Computed values

HSE06 gives the NaIO₂F₂(110) surface (Cmcm) (terminated by a half layer of Na over F, from the bulk band edges) an ionization energy of 8.00 eV.